Calculated properties

SiGe [C2/c], at 1.5 GPa; Tersoff (force field); average volume per atom: 20.9 Å^3/atom
iron nickel telluride FeNiTe₂ [P3̄m1], (101̄0) plane strained biaxially by -4.5%; MACE-MPA-0 (machine-learned potential); average volume per atom: 17.6 Å^3/atom
Ge₂ZrNbO₆ [Pmm2]; PET-MAD-S 1.6 (machine-learned potential); average volume per atom: 13.7 Å^3/atom
lanthanum gold aluminum silicide La₂AuAl₃Si₃ [Amm2], at 1 GPa; MACE-MPA-0 (machine-learned potential); average volume per atom: 21.8 Å^3/atom